First-principles data

At the RPBE level, an isolated Ir adatom on Ta(110) under 3% biaxial tensile strain (remark: not checked against measurements) shows an Ea for hopping along the fast-diffusion direction of 0.784 eV.
According to optB88-vdW//rev-vdW-DF2, the elementary step CH3NH* + * → CH3* + NH* on Ru(10-15) (remark: the same calculation in rev-vdW-DF2 missed its lab check) has a barrier height from the adsorbed reactant to the transition state of 1.58 eV.